crystal; space group; system; theory; result
PbCu2SiTe4; I222; lattice parameters set to BaCu2SiTe4 values; B1WC; calculated electronic band gap 1.23 eV
Ni4AgSn; C2/m; -; PBEsol; volume per atom 12.8 A^3/atom